{"formula": "ε-SnAg3", "sg": "Pmmn", "xc": "DFT (r2SCAN)", "theoretical band gap [eV]": 0.00, "lab value": "band gap 0 eV (a metal, no gap)"}
{"formula": "In2CdTe3Se", "sg": "P1", "xc": "hybrid DFT (HSE06)", "theoretical band gap [eV]": 1.64}
{"formula": "BiBr3", "sg": "Pnnm", "xc": "hybrid DFT (HSE06)", "theoretical band gap [eV]": 3.18}
{"formula": "LuTlO2", "sg": "R-3m", "xc": "hybrid DFT (HSE06)", "theoretical band gap [eV]": 1.93}
{"formula": "Hg2Mg", "sg": "I4/mmm", "xc": "DFT (PBE)", "theoretical band gap [eV]": 0.00, "lab value": "band gap 0 eV (tI6 (MoSi2), a metal, no gap)"}
{"formula": "LiSrGaN2", "sg": "P21/c", "xc": "an optimally tuned hybrid with spin-orbit coupling", "theoretical band gap [eV]": 3.26}
{"formula": "HgZn3S4", "sg": "I-42m", "xc": "hybrid DFT (HSE06)", "theoretical band gap [eV]": 2.38}
{"formula": "NaN3", "sg": "R-3m", "xc": "DD-r2SCANH", "theoretical band gap [eV]": 7.74}